- α-Al2O3, substitutional Si on the Al site complexed with an Al vacancy, charge +1, spin 3/2, about C3 symmetry, nucleus: Al with 6 O at 1.84 to 1.99 Å, 1.87 Å from the atom with the most spin, mean of 3 alike: hybrid DFT (HSE06) (remark: the ground state is unsure; the isotropic part lacks core polarization) smallest-magnitude principal component of A(²⁷Al) -5.68 MHz, aluminum-27 A-tensor principal value ranked second by magnitude -6.73 MHz, largest-magnitude principal value of the ²⁷Al hyperfine tensor -7.15 MHz
- 2H-AlN, C interstitial, charge 0, spin 1, about Cs symmetry, nucleus: Al with 4 N at 1.92 to 1.96 Å, 2.49 Å from the atom with the most spin: hybrid DFT (HSE06) (remark: the ground state is unsure; the isotropic part lacks core polarization) smallest-magnitude principal component of A(²⁷Al) -0.65 MHz, aluminum-27 A-tensor principal value ranked second by magnitude -5.75 MHz, largest-magnitude principal value of the ²⁷Al hyperfine tensor -6.00 MHz